At the r2SCAN+rVV10 shifted to the HSE06 gap level, YHIBr (space group R3m, No. 160) shows a direct absorption onset at α = 1 μm⁻¹ of 4.27 eV, a computed offset of the absorption onset above the band gap of 0.25 eV, a direct absorption onset at α = 10 μm⁻¹ of 4.34 eV, an optical absorption coefficient for vertical transitions at a wavelength of 589 nm of 0.00 per μm and a limiting efficiency of a 0.5-micrometre-thick solar cell based on the direct absorption spectrum of 0.0 %.

At the r2SCAN shifted to the HSE06 gap level, double perovskite Ba2GdNbO6 (space group I4/m, No. 87) shows a direct absorption onset at α = 1 μm⁻¹ of 4.60 eV, a computed offset of the absorption onset above the band gap of 0.05 eV, a direct absorption onset at α = 10 μm⁻¹ of 5.21 eV, an optical absorption coefficient for vertical transitions at a wavelength of 589 nm of 0.00 per μm and a limiting efficiency of a 0.5-micrometre-thick solar cell based on the direct absorption spectrum of 0.0 %.

At the r2SCAN shifted to the HSE06 gap level, Li2PaF7 (space group C2/c, No. 15) shows a direct absorption onset at α = 1 μm⁻¹ of 6.42 eV, a computed offset of the absorption onset above the band gap of 0.00 eV, a direct absorption onset at α = 10 μm⁻¹ of 6.46 eV, an optical absorption coefficient for vertical transitions at a wavelength of 589 nm of 0.00 per μm and a limiting efficiency of a 0.5-micrometre-thick solar cell based on the direct absorption spectrum of 0.0 %.

According to r2SCAN shifted to the HSE06 gap, KClO2 (space group Cmcm, No. 63) has a direct absorption onset at α = 1 μm⁻¹ of 4.94 eV, a computed offset of the absorption onset above the band gap of 0.97 eV, a direct absorption onset at α = 10 μm⁻¹ of 6.66 eV, an optical absorption coefficient for vertical transitions at a wavelength of 589 nm of 0.00 per μm and a limiting efficiency of a 0.5-micrometre-thick solar cell based on the direct absorption spectrum of 0.0 %.

At the r2SCAN shifted to the HSE06 gap level, YbRe3O12 (space group P63/m, No. 176) shows a direct absorption onset at α = 1 μm⁻¹ of 4.57 eV, a computed offset of the absorption onset above the band gap of 0.07 eV, a direct absorption onset at α = 10 μm⁻¹ of 8.20 eV, an optical absorption coefficient for vertical transitions at a wavelength of 589 nm of 0.00 per μm and a limiting efficiency of a 0.5-micrometre-thick solar cell based on the direct absorption spectrum of 0.0 %.

At the r2SCAN+rVV10 shifted to the HSE06 gap level, C9H13N3O3 (space group P-1, No. 2) shows a direct absorption onset at α = 1 μm⁻¹ of 3.52 eV, a computed offset of the absorption onset above the band gap of 0.01 eV, a direct absorption onset at α = 10 μm⁻¹ of 3.63 eV, an optical absorption coefficient for vertical transitions at a wavelength of 589 nm of 0.00 per μm and a limiting efficiency of a 0.5-micrometre-thick solar cell based on the direct absorption spectrum of 1.2 %.

According to r2SCAN+rVV10 shifted to the HSE06 gap, C4H32N2O20P4Zn (space group P-1, No. 2) has a direct absorption onset at α = 1 μm⁻¹ of 7.81 eV, a computed offset of the absorption onset above the band gap of 0.61 eV, a direct absorption onset at α = 10 μm⁻¹ of 8.63 eV, an optical absorption coefficient for vertical transitions at a wavelength of 589 nm of 0.00 per μm and a limiting efficiency of a 0.5-micrometre-thick solar cell based on the direct absorption spectrum of 0.0 %.

According to r2SCAN shifted to the HSE06 gap, 10H-SiC (space group P3m1, No. 156) has a direct absorption onset at α = 1 μm⁻¹ of 4.66 eV, a computed offset of the absorption onset above the band gap of 1.76 eV, a direct absorption onset at α = 10 μm⁻¹ of 5.38 eV, an optical absorption coefficient for vertical transitions at a wavelength of 589 nm of 0.00 per μm and a limiting efficiency of a 0.5-micrometre-thick solar cell based on the direct absorption spectrum of 0.0 %.

According to r2SCAN shifted to the HSE06 gap, ZnTiO3 (space group Cmc21, No. 36) has a direct absorption onset at α = 1 μm⁻¹ of 4.16 eV, a computed offset of the absorption onset above the band gap of 0.09 eV, a direct absorption onset at α = 10 μm⁻¹ of 4.62 eV, an optical absorption coefficient for vertical transitions at a wavelength of 589 nm of 0.00 per μm and a limiting efficiency of a 0.5-micrometre-thick solar cell based on the direct absorption spectrum of 0.0 %.

At the r2SCAN shifted to the HSE06 gap level, AcRhH6 (space group R-3m, No. 166) shows a direct absorption onset at α = 1 μm⁻¹ of 3.39 eV, a computed offset of the absorption onset above the band gap of 0.21 eV, a direct absorption onset at α = 10 μm⁻¹ of 3.45 eV, an optical absorption coefficient for vertical transitions at a wavelength of 589 nm of 0.00 per μm and a limiting efficiency of a 0.5-micrometre-thick solar cell based on the direct absorption spectrum of 1.6 %.

At the r2SCAN shifted to the HSE06 gap level, LuAg(CO3)2 (space group C2/c, No. 15) shows a direct absorption onset at α = 1 μm⁻¹ of 5.64 eV, a computed offset of the absorption onset above the band gap of 0.75 eV, a direct absorption onset at α = 10 μm⁻¹ of 7.01 eV, an optical absorption coefficient for vertical transitions at a wavelength of 589 nm of 0.00 per μm and a limiting efficiency of a 0.5-micrometre-thick solar cell based on the direct absorption spectrum of 0.0 %.

According to r2SCAN+U shifted to the HSE06 gap, K2V3O8 (space group P4bm, No. 100) has a direct absorption onset at α = 1 μm⁻¹ of 3.04 eV, a computed offset of the absorption onset above the band gap of 0.06 eV, a direct absorption onset at α = 10 μm⁻¹ of 3.12 eV, an optical absorption coefficient for vertical transitions at a wavelength of 589 nm of 0.00 per μm and a limiting efficiency of a 0.5-micrometre-thick solar cell based on the direct absorption spectrum of 4.2 %.